DFT results

In2AsTe (P-3m1, trigonal) | r2SCAN+rVV10 | compression modulus 31 GPa
Sc4WRu5(110) surface (P4/m, tetragonal) | r²SCAN | workfunction 3.46 eV
Sr2MgP2 (Cmc2_1, orthorhombic) | LAK | crystal density 3.19 g/cm^3 | signed distance to the hull of all other phases (positive above) -13 meV/atom
Ni3As5 (Cmc2_1, orthorhombic) | r²SCAN | compression modulus 128 GPa